First-principles data

NiPtSi (space group P4/nmm) / mBEEF / electronic DOS in a window of about ±0.4 eV centered on the Fermi energy: 0.166 states/eV per atom
BPt2 (space group P63/mmc) / HSE06 hybrid DFT / electronic DOS in a window of about ±0.4 eV centered on the Fermi energy: 0.426 states/eV per atom
TiS2 (space group P63/mmc) / v2-sregTM / electronic DOS in a window of about ±0.4 eV centered on the Fermi energy: 0.440 states/eV per atom
Al3Si3Ta4 (space group P2/m), superlattice, 1/1 stacking / LAK / electronic DOS in a window of about ±0.4 eV centered on the Fermi energy: 0.414 states/eV per atom
AlY2Zn (space group P4/mmm) / HSE06 hybrid DFT / electronic DOS in a window of about ±0.4 eV centered on the Fermi energy: 0.430 states/eV per atom
Sr2Au (space group Fm-3m) / rSCAN / electronic DOS in a window of about ±0.4 eV centered on the Fermi energy: 0.950 states/eV per atom
AuCuHf2Sc4 (space group Pmmm), superlattice, 1/1 stacking / HSE06 hybrid DFT / electronic DOS in a window of about ±0.4 eV centered on the Fermi energy: 0.816 states/eV per atom
Co2Ir4MoTa (space group Pm), superlattice, 1/1 stacking / r2SCAN meta-GGA / electronic DOS in a window of about ±0.4 eV centered on the Fermi energy: 0.658 states/eV per atom
Hf4Os2Al3In3 (space group P-3m1), 2 + 2 superlattice / r2SCAN meta-GGA / electronic DOS in a window of about ±0.4 eV centered on the Fermi energy: 0.591 states/eV per atom
MnFeNi4GaSi (space group P4/mmm), 3 + 3 superlattice / r2SCAN meta-GGA (remark: doubtful: it relaxed to a cell whose proportions differ from the given one's by over 8%) / electronic DOS in a window of about ±0.4 eV centered on the Fermi energy: 0.584 states/eV per atom / spin polarisation of the electronic states near the Fermi level: -38.31 % / highest spin magnetic moment among all atomic sites: 3.785 μB
ordered CeCoSi0.5Ge0.5H (space group P4mm), superlattice, 1/1 stacking / SCAN / electronic DOS in a window of about ±0.4 eV centered on the Fermi energy: 2.499 states/eV per atom
anti-NiAs-type NNb / WC / electronic DOS in a window of about ±0.4 eV centered on the Fermi energy: 0.220 states/eV per atom